Within LDA, a dilute Ca solute in Ti3SiN (Cmcm) is found to have a solution energy of Ca on the Ti site of 1.95 eV, an enthalpy of solution of Ca substituting for Ti at the solubility limit of 2.24 eV and a volume change per Ca atom substituting for Ti of 9.0 Å3.